r²SCAN+rVV10 gives Cd substituting for Al (4-fold site) in La2CuZn4Al3 [P-4m2] (6.67% Cd) a N(E) within ~0.4 eV of EF of 0.429 states/eV per atom.